Calculated properties

Na2PtIBr5 (P1) was studied in HSE06+D3(BJ), where its calculated Eg equals 2.29 eV. AgCuO2 (Pmna) was studied in HSEsol+SOC (remark: doubtful: the run may have ended in a false, metastable or unconverged electronic or spin state), where its calculated Eg equals 0.00 eV.